Computed values

With r2SCAN+rVV10, we obtain for (1-ethyl-1,4-cyclohexadiene)(ethylbenzene)ruthenium adsorbed on a full inhibitor layer of acetic acid (bound by AcOH → C2H3O2* + ½ H2; 6.7 per nm²), less one molecule per cell, on bare Cu(111) (1.48 nm² cell) (remark: not checked against measurements) a non-dissociative adsorption energy (negative if bound) of -0.75 eV. Calculations on HfI4 adsorbed on a full inhibitor layer of aniline (bound by aniline → C6H6N* + ½ H2; 2.7 per nm²), less one molecule per cell, on clean W(110) surface (1.48 nm² surface unit cell) with r2SCAN+rVV10 (remark: not checked against measurements) yield a non-dissociative adsorption energy (negative if bound) of -2.75 eV. Calculations on MoO2Cl2 adsorbed on a full inhibitor layer of aniline (bound by aniline + OH* → C6H6N* + H2O; 4.6 per nm²) on monoclinic HfO₂(1̄11) hydroxylated to 2.3 OH/nm² at terminal sites and 2.3 OH/nm² at bridging sites (1.31 nm² surface unit cell) with HSE06-D3(BJ)//r2SCAN+rVV10 (remark: not checked against measurements) yield a non-dissociative adsorption energy (negative if bound) of -0.41 eV. With optB88-vdW//r2SCAN+rVV10, we obtain for (1,3-cyclohexadiene)(p-cymene)ruthenium adsorbed on a full inhibitor layer of acetylacetone (enol) (bound by Hacac → C5H7O2* + ½ H2; 3.4 per nm²) on clean (100)-oriented TiN surface (1.78 nm² surface unit cell) (remark: not checked against measurements; its electronic state is in doubt) a non-dissociative adsorption energy (negative if bound) of -0.96 eV.